First-principles data

* Ni4C(001) surface in Pmma: r2SCAN E_surf 1.07 J m-2
* Ca2Th2Ge3(110) surface in I213: r2SCAN E_surf 1.12 J m-2
* Rb2GeCl4(001) surface in Pnma, different surface termination: r2SCAN+rVV10 E_surf 0.22 J m-2
* RbBO2(01-12) surface in R-3c: r2SCAN E_surf 0.27 J m-2
* GeTe2(10-10) surface in P63mc: r2SCAN+rVV10 (remark: perhaps lowered by a distortion) E_surf 0.37 J m-2
* BaCa3Mg8N8(0001) surface in P-3m1: r2SCAN E_surf 1.01 J m-2
* CuZr8N8S5(001) surface in P2/m: r2SCAN E_surf 0.36 J m-2
* Mg15BeSnSi15As24P8(12-2) surface in P1: r2SCAN E_surf 0.78 J m-2
* Hf3Cu4Sn4(31-1) surface in Cm: r2SCAN E_surf 1.43 J m-2
* Cu3B2O6(10-2) surface in P-1: r2SCAN+U+rVV10 E_surf 0.36 J m-2
* YPt2Cu7Au3(110) surface in Imm2: r2SCAN E_surf 1.33 J m-2
* Tl3CdCl5(10-1) surface in C2/m: r2SCAN+rVV10 E_surf 0.18 J m-2
* RuIr2Zn9(10-10) surface in P63/mmc: r2SCAN E_surf 1.17 J m-2
* MnNi2Pt3 in P4/mmm, (110) surface: r2SCAN E_surf 2.19 J m-2
* Eu4ZrN4(0001) surface in R-3m: r2SCAN E_surf 0.42 J m-2
* La3GeC(011) surface in Pnma: r2SCAN E_surf 0.79 J m-2